Computed values

Crystal  Case  Method  Remark  Result
amorphous SiO2 slab bearing 4.1 OH per square nanometer of surface  band of the umbrella of CH3 bonded to N (3 modes per cell) at the reacting site after the step O-H* + Hf(NEtMe)4 → O-Hf(NEtMe)3* + HNEtMe, 1.5 nm² cell  r2SCAN+rVV10  not checked against measurements; one small patch, and a learned potential made the glass; the product may have lower forms  infrared intensity (per cell, field normal to the surface) 1.1 km/mol
clean (2 × 1) Si(001) surface  band of the antisymmetric Ge-H stretch of GeH2 bonded to Ge (one mode per cell) at the reacting site after the step Ge2H6(g) → Ge2H5* + H* (at neighbouring atoms of two dimers in one row (bare Si and bare Si)), 2.4 nm² cell  PBEsol  not checked against measurements; the product may have lower forms; rough, from few k-points  infrared intensity (per cell, summed over both in-plane directions) 150 km/mol